Simulation summary

At the PET-OMAD-S (machine-learned potential) level, Hf2TiNbN4 (R3m) (+2% biaxial strain in the (0001) plane, other dimensions held) shows a strain energy per atom of 13.86 meV per atom and an average in-plane normal stress (+ tensile, − compressive) of 10.03 GPa.

According to Buckingham (force field), rutile TiO2 (P42/mnm) (-2% biaxial strain in the (001) plane) has a strain energy per atom of 12.01 meV per atom and an average in-plane normal stress (+ tensile, − compressive) of -9.780 GPa.

According to PET-OMat-S (machine-learned potential), Si8C7Ge (Pm) (+2% biaxial strain in the (100) plane, other dimensions held) has a strain energy per atom of 12.21 meV per atom and an average in-plane normal stress (+ tensile, − compressive) of 8.090 GPa.

At the PET-OMat-S (machine-learned potential) level, TiSn3S4Te4 (R3m) (-0.8% biaxial strain in the (0001) plane) shows a strain energy per atom of 0.448 meV per atom and an average in-plane normal stress (+ tensile, − compressive) of -0.320 GPa.

According to PET-MAD-S 1.6 (machine-learned potential), Sc4AlN5 (R-3m) (-2.4% biaxial strain in the (0001) plane) has a strain energy per atom of 20.75 meV per atom and an average in-plane normal stress (+ tensile, − compressive) of -13.54 GPa.

According to non-SCC DFTB (tight binding), lonsdaleite (C) (P63/mmc) (-4.5% biaxial strain in the (10-10) plane) has a strain energy per atom of 110.8 meV per atom and an average in-plane normal stress (+ tensile, − compressive) of -76.64 GPa.

At the PBEsol level, Nb3Sb (Pm-3n) (-0.8% biaxial strain in the (001) plane) shows a strain energy per atom of 3.007 meV per atom and an average in-plane normal stress (+ tensile, − compressive) of -3.021 GPa.

At the PET-MAD-S 1.6+D3(BJ) (machine-learned potential) level, InGaSe2 (R3m) (+1% biaxial strain in the (0001) plane) shows a strain energy per atom of 1.699 meV per atom and an average in-plane normal stress (+ tensile, − compressive) of 0.956 GPa.

At the PBEsol level, Ti3AlN (Pm-3m) (+1.5% biaxial strain in the (001) plane) shows a strain energy per atom of 3.082 meV per atom and an average in-plane normal stress (+ tensile, − compressive) of 3.200 GPa.

At the WC level, B2NAs (P-4m2) (-0.5% uniaxial strain along [001]) shows a strain energy per atom of 0.282 meV per atom and a uniaxial normal stress (compression negative) of -1.923 GPa.

According to PET-MAD-S 1.6 (machine-learned potential), TiTaCu6 (Pmm2) (+2.4% shear strain between [100] and [001]) has a strain energy per atom of 0.900 meV per atom and a τ of 0.934 GPa.

At the PET-OMAD-S (machine-learned potential) level, GeSiN2O (P2_1) (-1% uniaxial strain along [010]) shows a strain energy per atom of 0.951 meV per atom and a uniaxial normal stress (compression negative) of -2.434 GPa.